DFT results

crystal	space group	method	magnetic moment per atom [μ_B/atom]
NaPd₂	P6₃/mmc, no. 194	r2SCAN meta-GGA	0.00